r2SCAN+rVV10 run on hydrogen-covered (000-1) surface of 4H-SiC, reaction NH2(g) + H* → NH3(g) (abstraction by a radical) at a surface C atom, in-plane supercell area of 0.98 nm² finished: N-H distance at the transition state (a bond that the reaction forms) = 1.42 Å, C-H distance at the transition state (a bond that the reaction breaks) = 1.23 Å, lower bound on the transition state's imaginary frequency = 777 cm-1